Crystal	Case	Functional	Remark	Infrared intensity (per cell, summed over both in-plane directions) [km/mol]
otherwise H-covered Si(110)	band of the Si-Cl stretch of Cl bonded to Si (mixed with the motion of the slab's own bonds; one mode per cell) at the reacting site after the step SiH3Cl(g) → SiH3* + Cl* (at two bonded surface atoms (bare Si and bare Si)), 1.3 nm² cell	PBEsol	not checked against measurements; the product may have lower forms; rough, from few k-points	12